{"compound": "orthorhombic Ba3CaMg", "space_group": "Cmcm, orthorhombic", "method": "GGA-PBEsol", "heat of formation [eV per atom]": 0.03}
{"compound": "MgSiO3 post-perovskite", "space_group": "Cmcm", "system": "In substituting for Si, 1 in 12", "method": "DFT-LDA", "remark": "doubtful: it includes the strain energy of another functional's geometry", "energy of substitution [eV]": 6.84}
{"compound": "orthorhombic TiAl2(010)", "space_group": "Pmmn, orthorhombic", "system": "7.5 Å thick", "method": "PET-MAD-S 1.6 (machine-learned potential)", "surface energy [J/m2]": 1.65}
{"compound": "CoBr2", "space_group": "P-3m1", "system": "sheet, 1 layer", "method": "rVV10", "maximum local spin moment [μ_B]": 2.495}